DFT results

An ultrathin sheet of Pt2SSe3 in No. 6 (1 layer) was studied in HSE06+D3 (remark: doubtful), where its electron affinity equals 4.4 eV.

A neutral Mg-on-Au antisite defect (MgAu) in Mg4Au2Sn in No. 166 (28-atom cell) was studied in r²SCAN, where its mean outward shift of the defect site's first shell of neighbours equals 0.156 Å and its largest shift of a host atom equals 0.326 Å.

Within LDA, a neutral V vacancy in VWCr2 in Fm-3m (32-atom cell) is found to have a density of states within about 0.4 eV of the Fermi level of 0.850 states/eV per atom.

Ga substituting for Cd in CdHgZn2S4 in Pm (1 in 4) was studied in r2SCAN-L (remark: doubtful: it includes the strain energy of another functional's geometry), where its substitution energy equals 0.7 eV.

Within HISS+SOC, the (010) surface of Cd4S3Te in Cm (4.2 Å film) is found to have a calculated smallest direct gap of 3.523 eV.

Hf substituting for Ti (HfTi) (14-fold site) in Ti2Sn in No. 194 (1 in 24) was studied in PBEsol, where its substitution energy equals 0.0 eV.

The (10-10) surface of Ru2RhAl3 in No. 164 (7.3 Å film) was studied in PBEsol, where its density of states within about 0.2 eV of the Fermi level equals 0.725 states/eV per atom.

Within TM, Ca substituting for La (CaLa) in LaFeIrSi2 in No. 119 (1 in 5) (remark: doubtful: it includes the strain energy of another functional's geometry) is found to have a substitution energy of 0.9 eV.